- cubic hafnium oxide: r²SCAN density ρ 10.80 g cm⁻³, E$_{hull}$ (compound itself excluded from the hull) 81 meV per atom, atomization energy per atom 7.74 eV per atom [measured: density = 10.43 g/cm³ (cubic); HfO2 (monoclinic, P21/c): cohesive energy = 7.6959 eV per atom (0 K)]